DFT results

| Formula | Symmetry | Case | Functional | Calculated E_g^dir [eV] |
|---|---|---|---|---|
| (001) BiGaO₃ surface | P2₁/c, No. 14 | d_slab = 15.1 Å | DFT (PBEsol) | 3.031 |